Calculated properties

Compound & Case & Method & Remark & ⁶⁷Zn quadrupole coupling constant (C_Q) [MHz] & Quadrupolar asymmetry parameter η$_Q$ \\
\hline
amorphous InGaZnO4 of low density (5.24 g/cm³) & Zn atom (bonded to 3 O at 1.80 to 2.04 Å), defect-free, quenched sample 6 & r2SCAN & such values missed their lab check; a learned potential made the glass; the sign means little, as η is near 1 & -49.2 & 0.90 \\